DFT results

The (100) face of ScZrTi2P2 (space group I4mm, no. 107) (3.7 Å thin film) was studied in r2SCAN, where its surface energy γ equals 2.01 J m⁻².

The (010) face of YHfNi2Al4 (space group Amm2, no. 38) (6.1 Å thin film) was studied in r2SCAN, where its surface energy γ equals 1.93 J m⁻².

The (010) surface of La6NSe3S2 (space group C2/m) (18.4 Å film) was studied in BEEF-vdW (remark: doubtful: it includes the strain energy of another functional's geometry), where its surface energy γ equals 0.90 J m⁻².

Within PET-MAD-S 1.6 (machine-learned potential), the (11-20) face of B2NP (space group R3m, no. 160) (7.3 Å thin film) is found to have a surface energy γ of 0.49 J m⁻².

The (110) face of MgPtAgGa (space group F-43m, no. 216) (6.7 Å thin film) was studied in MS-PBEl (remark: doubtful: it includes the strain energy of another functional's geometry), where its surface energy γ equals 0.91 J m⁻².

Within HSEsol+SOC, the (100) surface of CaTi2Ir2 (space group I4/mmm) (8.4 Å film) (remark: doubtful: it includes the strain energy of another functional's geometry) is found to have a surface energy γ of 1.83 J m⁻².

Within PET-OMAD-S (machine-learned potential), the (110) surface of Ta2S3 (space group P21/m) (8.6 Å film) (remark: doubtful: the cell isn't fully relaxed) is found to have a surface energy γ of 1.62 J m⁻².

The (100) face of HfGeO4 (hafnium germanate) (space group P-421m, no. 113) (4.6 Å thin film) was studied in WC (remark: doubtful: it includes the strain energy of another functional's geometry), where its surface energy γ equals 1.15 J m⁻².

The (100) surface of Ta3Ni4 (space group I4/mmm) (4.7 Å film) was studied in PBEsol, where its surface energy γ equals 3.20 J m⁻².

The (010) face of HfPdSi (space group P21/m, no. 11) (3.9 Å thin film) was studied in r2SCAN, where its surface energy γ equals 2.15 J m⁻².

The (100) face of ZrPS (space group P4/nmm, no. 129) (5.3 Å thin film) was studied in r²SCAN+SOC, where its surface energy γ equals 1.18 J m⁻².

Within PET-OMat-S (machine-learned potential), the (11-20) face of LaPdCuGa (space group R3m, no. 160) (8.7 Å thin film) is found to have a surface energy γ of 0.99 J m⁻².

Within PBEsol, the (001) face of Ba2SnTe3 (space group C2/c, no. 15) (4.5 Å thin film) is found to have a surface energy γ of 0.42 J m⁻².

The (11-20) surface of Zr2C (space group R-3m) (6.6 Å film) was studied in r2SCAN, where its surface energy γ equals 2.55 J m⁻².

The (100) face of Pd7CuAs2 (space group I4/mmm, no. 139) (7.9 Å thin film) was studied in PET-OMAD-S (machine-learned potential), where its surface energy γ equals 1.26 J m⁻².

Within r²SCAN+SOC, the (100) face of SrZnGa (space group Imm2, no. 44) (9.2 Å thin film) (remark: doubtful: it includes the strain energy of another functional's geometry) is found to have a surface energy γ of 0.92 J m⁻².

Within PBEsol, the (010) face of Nb3W3Mo2 (space group Immm, no. 71) (9.0 Å thin film) is found to have a surface energy γ of 3.03 J m⁻².

Within LDA, the (110) face of HfGe (space group Cmcm, no. 63) (10.4 Å thin film) (remark: doubtful: it includes the strain energy of another functional's geometry) is found to have a surface energy γ of 2.39 J m⁻².

Within PET-OMat-S (machine-learned potential), the (10-10) face of Sc6Zr2Ag (space group P-62m, no. 189) (7.3 Å thin film) is found to have a surface energy γ of 1.32 J m⁻².

The (001) surface of Ta8Au (space group I4/mmm) (5.1 Å film) was studied in HSE06 (remark: doubtful: it includes the strain energy of another functional's geometry), where its surface energy γ equals 2.95 J m⁻².

Within PET-OMAD-S (machine-learned potential), the (10-11) surface of Ti7Sn4 (space group R-3m) (14.3 Å film) is found to have a surface energy γ of 1.70 J m⁻².

Within r2SCAN, the (0001) face of NbMo3 (space group R-3m, no. 166) (4.6 Å thin film) is found to have a surface energy γ of 3.07 J m⁻².

The (001) surface of Y3Se2S2 (space group C2/m) (20.4 Å film) was studied in PBEsol, where its surface energy γ equals 0.52 J m⁻².

Within HSE06, the (010) face of MgCdSeTe (space group Cc, no. 9) (13.2 Å thin film) is found to have a surface energy γ of 0.31 J m⁻².